Calculations on BaCaSr2Zr4O12 [Imm2] with DFT-PBEsol yield a formation enthalpy of -3.34 eV atom⁻¹.
Calculations on La3LuO6 [Cm] with SevenNet-l3i5 (machine-learned potential) yield a formation enthalpy of -3.45 eV atom⁻¹.